Calculated properties

| formula | space group | theory | remark | mixing energy relative to GeSi2N4 and ZrSi2N4 in the P21/m structure [meV atom⁻¹] |
|---|---|---|---|---|
| ZrGeSi4N8 | Pm | DFT (r2SCAN) | doubtful: it includes the strain energy of another functional's geometry | 40.69 |